Calculated properties

We ran HSE06 on In2Ga2B4AsP7 (space group P1) (P1 order with 26% unlike pairs) (remark: doubtful: a label or description may not fit the structure that was computed) and found that its computed smallest direct gap is 0.985 eV and its energy relative to the P1 order with 32% unlike pairs is 11.58 meV/atom. When BAl<sub>3</sub>P<sub>3</sub>As (space group P3m1) is calculated with MACE-MPA-0 (machine-learned potential), the formation energy is -0.29 eV/atom. We ran r²SCAN on ruthenium cadmium phosphide (Ru<sub>6</sub>Cd<sub>5</sub>P) (space group Immm) (external pressure of 5 GPa) and found that its net magnetic moment is 0.35 μB/atom. When barium hafnium oxide (Ba<sub>2</sub>Hf<sub>13</sub>O<sub>22</sub>) (space group Cmce) is calculated with r²SCAN+rVV10, the density of states within about 0.4 eV of the Fermi level is 0.270 states/eV per atom. When C<sub>4</sub>H<sub>5</sub>ClN<sub>2</sub>O<sub>4</sub> (space group P2<sub>1</sub>/c) (external pressure of 6 GPa) is calculated with rVV10, the mean electron effective mass is 2.22 m_e. We ran PBEsol on intermetallic W<sub>5</sub>Mn<sub>3</sub> (space group I4/mmm) (remark: doubtful) and found that its volume is 13.8 Å³/atom. We ran r²SCAN on LiNbO3-type MgTiO3 (space group R3c) (+2.25% uniaxial strain along [1-100], other dimensions held) and found that its hole mass (harmonic mean over directions) is 2.119 m_e, its energy relative to the unstrained cell is 5.133 meV/atom and its uniaxial stress, positive in tension is 7.011 GPa. When strontium titanium tin oxide (Sr<sub>2</sub>Ti<sub>2</sub>SnO<sub>8</sub>) (space group C2/m) (with the lattice vectors of Ca<sub>2</sub>Ti<sub>2</sub>SnO<sub>8</sub>) is calculated with HSE06, the computed smallest direct gap is 4.817 eV. We ran r²SCAN on hafnium titanium carbide (HfTi<sub>2</sub>C<sub>2</sub>) (space group P3m1) (external pressure of 5 GPa) and found that its volume is 12.9 Å³/atom. We ran HSE06+D3 on C<sub>8</sub>H<sub>8</sub>N<sub>4</sub>O<sub>2</sub> (space group P2<sub>1</sub>/c) and found that its lattice constant a is 6.585 Å, its lattice constant c is 15.27 Å, its density is 1.631 g/cm³, its mean distance to the nearest neighbour is 1.135 Å, its β of the conventional cell is 100.1 ° and its shortest distance from H to its first shell of neighbours is 1.006 Å. When intermetallic Sr<sub>3</sub>Ga (space group P4/mmm) is calculated with LDA, the volume is 36.6 Å³/atom. We ran r²SCAN+D3(BJ) on HfTa2VS8 (space group P2/m) and found that its lattice constant a is 5.977 Å, its lattice constant b is 3.429 Å, its lattice constant c is 11.64 Å, its density is 5.904 g/cm³, its mean distance to the nearest neighbour is 2.453 Å and its β of the conventional cell is 90.01 °. When Al2SSeTe (space group No. 8) (on the lattice of Ga2SSeTe) is calculated with r²SCAN, the shear modulus (Hill average) is 20.14 GPa, the Young's modulus (Hill average) is 49.64 GPa, the Poisson's ratio (Hill average) is 0.232, the longitudinal speed of sound in a polycrystal is 3.978 km/s and the transverse speed of sound in a polycrystal is 2.349 km/s. We ran PBEsol on uranium oxide (U<sub>3</sub>O<sub>8</sub>) (space group Cmmm) (relaxed from C222) and found that its largest spin moment on one atom is 0.598 μB and its energy relative to the Cmmm structure is 0.00 meV/atom. When BaCO<sub>3</sub> (space group R32) is calculated with HSE06, the computed smallest direct gap is 5.979 eV. When C<sub>8</sub>H<sub>12</sub>P<sub>4</sub> (space group P-1) (external pressure of 1.5 GPa) is calculated with LDA, the computed band gap is 1.90 eV. When intermetallic Hf<sub>2</sub>VIn (space group P4/mmm) is calculated with N12, the bulk modulus is 121 GPa. We ran HSE06 on ordered Hf<sub>0.5</sub>Ti<sub>0.5</sub>Ag<sub>5</sub> (space group I4/mmm) and found that its computed band gap is 0.00 eV. We ran SevenNet-l3i5 (machine-learned potential) on barium strontium lead oxide (BaSrPb<sub>4</sub>O<sub>6</sub>) (space group Amm2) and found that its volume is 22.4 Å³/atom. We ran r²SCAN on intermetallic Ca<sub>3</sub>Ag<sub>2</sub>In (space group P4/mmm) (remark: doubtful) and found that its density of states within about 0.2 eV of the Fermi level is 0.627 states/eV per atom, its shear modulus (Hill average) is 21.39 GPa, its elastic constant C11 is 59.13 GPa, its elastic constant C12 is 27.69 GPa, its Poisson's ratio (Hill average) is 0.271 and its longitudinal speed of sound in a polycrystal is 3.774 km/s. When GeSc2Te4 (space group I-4) (on the lattice of GeIn2Te4) is calculated with r²SCAN, the mean electron effective mass is 0.81 m_e. We ran rVV10 on C<sub>6</sub>H<sub>2</sub>B<sub>2</sub>Cl<sub>2</sub>Se<sub>4</sub> (space group P-1) and found that its computed band gap is 2.67 eV. We ran SOGGA on niobium vanadium boride (NbVB<sub>6</sub>) (space group Cm) and found that its density of states within about 0.2 eV of the Fermi level is 0.142 states/eV per atom. We ran LDA on CuScSeTe (space group R3m) (remark: doubtful: the gap is so narrow that the bands may be crossed or inverted) and found that its computed band gap is 0.10 eV. When nickel gold antimonide (NiAuSb<sub>4</sub>) (space group P4/mmm) is calculated with SCAN, the density of states within about 0.2 eV of the Fermi level is 0.390 states/eV per atom. When intermetallic Zr<sub>3</sub>Nb<sub>3</sub>Ir<sub>2</sub> (space group Pmm2) ([100]–[001] shear strain: +3.38%) is calculated with SOGGA11, the density of states within about 0.2 eV of the Fermi level is 0.855 states/eV per atom. When barium lead tantalum oxide (BaPbTa<sub>2</sub>O<sub>6</sub>) (space group P4/mmm) (-2% isotropic strain within the (001) plane) is calculated with v2-sregTM, the computed band gap is 0.00 eV. When LuCoAl2 (space group Cmcm) is calculated with PBEsol (remark: without LO-TO splitting), the highest zone-center phonon frequency is 352 cm-1. When Ti3NbC2N2 (space group R-3m) is calculated with SOGGA, the density of states within about 0.2 eV of the Fermi level is 0.357 states/eV per atom. We ran PBEsol on CaZrPI (space group R3m) (with the lattice vectors of SrZrPI) (remark: doubtful: the average over energy may be far from the value at the Fermi level itself, and can even change the other way) and found that its density of states within about 0.2 eV of the Fermi level is 0.518 states/eV per atom. When intermetallic Au<sub>7</sub>In<sub>2</sub>Ga<sub>2</sub> (space group C2/m) (external pressure of 5 GPa) is calculated with HSE06, the volume is 19.0 Å³/atom. We ran rVV10 on TiSnSe<sub>2</sub>Te<sub>2</sub> (space group P2/m) and found that its formation energy is -0.50 eV/atom.